First-principles data

At the r2SCAN+SOC level, the (10-10) facet of La<sub>2</sub>PdAl<sub>6</sub> (P-3m1) (15.7 Å slab) (remark: doubtful: it includes the strain energy of another functional's geometry) shows a specific surface energy of 0.95 J/m2. According to HSE06, the (110) surface of Ti3PN (Cmcm) (6.0 Å film) has a density of states within about 0.2 eV of the Fermi energy of 0.528 states/eV per atom.